Computed values

formula & case & theory & remark & zinc 2p core-level binding energy minus its mean value in the film without defects [eV] \\
\hline
a-InGaZnO$_4$ obtained at a quenching rate of 270 K ps⁻¹ & Zn atom (neighbours O at 1.91, 1.91, 1.97 and 2.05 Å; nearest metal In at 2.93 Å), defect-free, quenched sample 4 & HSE06 ΔSCF on r²SCAN geometries & not checked against measurements; a learned potential made the glass & -0.16 \\